compound  case  method  remark  enthalpy relative to the separated reactants at 298 K [kJ/mol]
entrance-channel complex of the gas-phase HfI4 + Si(NH2)4 → Hf(NH2)I3 + SiI(NH2)3 reaction  singlet; second reactant: a molecular model of an amino group; surface modeled: silicon nitride  r2SCAN-D4//ωB97X-D3(BJ)  not checked against measurements  -144.0
product complex of the vapor-phase ligand redistribution MoF5 + SiH2Cl2 → MoClF4 + SiH2ClF  doublet  PW6B95-D3(BJ)//ωB97X-D3(BJ)  not checked against measurements  -74.6
an intermediate of the gas-phase oxidative addition CuI + H2 → CuH2I  singlet, with both the old and the new bonds  PW6B95-D3(BJ)//ωB97X-D3(BJ)  not checked against measurements  -50.1
reactant complex of the gas-phase abstraction Ir(MeCp)(chd) + CH3 → Ir(cyclo[C(CH2)CHCHCHCH])(chd) + CH4  doublet; chd: 1,3-cyclohexadiene  ωB97M-V//ωB97X-D3(BJ)  not checked against measurements  -2.5
gas-phase TaCl5 + SiH3 abstraction product complex before separation into TaCl4 and SiH3Cl  doublet  PW6B95-D3(BJ)//ωB97X-D3(BJ)  not checked against measurements; strong spin-orbit coupling is left out  -121.0
ZrCl4···SiH3N(CH3)2 reactant complex on the gas-phase ligand-exchange pathway to Zr(N(CH3)2)Cl3 + SiH3Cl  singlet  PBE0-D3(BJ)//ωB97X-D3(BJ)  not checked against measurements  -69.4
an intermediate of the gas-phase ligand exchange Rh(CH2CHCH2)3 + Al(CH3)2Cl → Rh(CH2CHCH2)2Cl + Al(CH2CHCH2)(CH3)2  singlet, with both the old and the new bonds  PBE0-D3(BJ)//ωB97X-D3(BJ)  not checked against measurements  -45.8
reactant complex of the gas-phase reaction Hf(CH3O)3Cp + Si(OH)2(OSiH3)2 → Hf(OSi(OH)(OSiH3)2)(CH3O)3 + CpH  singlet; second reactant: a molecular model of a geminal silanol; surface modeled: silica  PBE0-D3(BJ)//ωB97X-D3(BJ)  not checked against measurements  -59.2
an intermediate of the gas-phase ligand exchange Rh(cod)Cp + AlH3 → RhH(cod) + AlH2Cp  singlet, with both the old and the new bonds; cod: 1,5-cyclooctadiene  ωB97M-V//ωB97X-D3(BJ)  not checked against measurements  -53.4
reactant complex of the gas-phase ligand exchange Al(CH3)2Cl + AlCl3 → Al(CH3)Cl2 + Al(CH3)Cl2  singlet  r2SCAN-D4//ωB97X-D3(BJ)  not checked against measurements  -136.5
the reactant complex of the gas-phase protolysis WO2Cl2 + HCOOH → WO2(HCOO)Cl + HCl  singlet  r2SCAN-D4//ωB97X-D3(BJ)  not checked against measurements  -64.7
an intermediate of the gas-phase ligand exchange NiCl2 + Al(CH3)3 → Ni(CH3)Cl + Al(CH3)2Cl  triplet, with both the old and the new bonds  ωB97M-V//ωB97X-D3(BJ) (ωB97X-V for some structures)  not checked against measurements  -141.3
ligand-transfer intermediate in the gas-phase reaction MoF6 + AlH3 → MoHF5 + AlH2F  singlet, with both the old and the new bonds  r2SCAN-D4//ωB97X-D3(BJ)  not checked against measurements  -104.7
product complex of the gas-phase silylation Ni(acac)2 + SiH4 → Ni(SiH3)(acac) + Hacac  triplet; Hacac: acetylacetone (enol), acac: acetylacetonate  PBE0-D3(BJ)//ωB97X-D3(BJ)  not checked against measurements; a ground state's spin is unsure  71.8
product complex for SiCl3(CH2CH2CH3) + Si(O)(OSiH3)3 → SiCl3(CHCH2CH3) + Si(OH)(OSiH3)3 in the gas phase  doublet; second reactant: a molecular model of a non-bridging oxygen, which is an Si-O radical; surface modeled: silica  PBE0-D3(BJ)//ωB97X-D3(BJ)  not checked against measurements  -129.5
the product complex of the gas-phase reaction CH3CH2OH + Si(O)(OSiH3)3 → CH3CHOH + Si(OH)(OSiH3)3  doublet; second reactant: a molecular model of a non-bridging oxygen, which is an Si-O radical; surface modeled: silica  ωB97M-V//ωB97X-D3(BJ)  not checked against measurements  -148.4
reactant complex of the gas-phase oxidative addition Ru(PhEt) + HCl → RuH(PhEt)Cl  triplet; PhEt: ethylbenzene  r2SCAN-D4//ωB97X-D3(BJ) (ωB97X-V for some structures)  not checked against measurements  -58.2
the reactant complex of the gas-phase ligand exchange MoBr4 + Al(CH3)2Cl → MoBr3Cl + Al(CH3)2Br  triplet  PBE0-D3(BJ)//ωB97X-D3(BJ)  not checked against measurements  -37.4
entrance-channel complex of the gas-phase RhF6 + Al(CH3)2Cl → RhClF5 + Al(CH3)2F exchange reaction  quartet  PBE0-D3(BJ)//ωB97X-D3(BJ)  not checked against measurements  -327.6
product complex of the vapor-phase ligand redistribution GaF3 + AlH(CH3)2 → GaHF2 + Al(CH3)2F  singlet  PBE0-D3(BJ)//ωB97X-D3(BJ)  not checked against measurements  -314.0
post-reactive complex for RuCl2(CO)3 + Si2H6 → Ru(SiH3)Cl(CO)3 + SiH3Cl (silylation, gas phase)  singlet  ωB97M-V//ωB97X-D3(BJ)  not checked against measurements  -170.1
reactant complex of the gas-phase reaction Hf(N(CH3)2)3Cp + Si(NH2)4 → Hf(NHSi(NH2)3)(N(CH3)2)3 + CpH  singlet; second reactant: a molecular model of an amino group; surface modeled: silicon nitride  ωB97M-V//ωB97X-D3(BJ)  not checked against measurements  -29.8
reactant complex of the gas-phase oxidative addition Pt(CH3)2(cod) + HCl → PtH(CH3)2(cod)Cl  singlet; cod: 1,5-cyclooctadiene  ωB97M-V//ωB97X-D3(BJ)  not checked against measurements  -27.2
the reactant complex of the gas-phase abstraction TaBr5 + SiH3 → TaBr4 + SiH3Br  doublet  r2SCAN-D4//ωB97X-D3(BJ)  not checked against measurements; strong spin-orbit coupling is left out  -13.5
an intermediate of the gas-phase oxidative addition Mo(CO)5 + SiH4 → MoH(SiH3)(CO)5  singlet, with both the old and the new bonds  PW6B95-D3(BJ)//ωB97X-D3(BJ)  not checked against measurements  -73.9
WF6···SiH3 pre-reaction complex for gas-phase abstraction leading to WF5 + SiH3F  doublet  ωB97M-V//ωB97X-D3(BJ)  not checked against measurements; strong spin-orbit coupling is left out  0.5
initial complex formed between W(CO)5 and HI in the gas phase before the oxidative-addition step that yields WHI(CO)5  singlet  r2SCAN-D4//ωB97X-D3(BJ)  not checked against measurements  -74.3
the reactant complex of the gas-phase ligand exchange Ni(CH2CHCH2)Cp + AlI3 → NiCpI + Al(CH2CHCH2)I2  singlet  r2SCAN-D4//ωB97X-D3(BJ)  not checked against measurements  -46.0
the reactant complex of the gas-phase oxidative addition Ru(CH2CHCHCH2)(CO)2 + HI → RuH(CH2CHCHCH2)I(CO)2  singlet  PBE0-D3(BJ)//ωB97X-D3(BJ)  not checked against measurements  -67.1
product complex of the gas-phase ligand exchange Mo(CH2CHCH2)Cp(CO)2 + SiH2Cl2 → MoCpCl(CO)2 + SiH2ClCH2CHCH2  singlet  r2SCAN-D4//ωB97X-D3(BJ)  not checked against measurements  17.4
gas-phase adduct of MoCl4 with HCOOH preceding protonolysis to Mo(HCOO)Cl3 and HCl  triplet  PBE0-D3(BJ)//ωB97X-D3(BJ)  not checked against measurements  -65.7
reactant complex of the gas-phase ligand exchange AlCl3 + Al(N(CH3)2)3 → Al(N(CH3)2)Cl2 + Al(N(CH3)2)2Cl  singlet  ωB97M-V//ωB97X-D3(BJ)  not checked against measurements  -42.1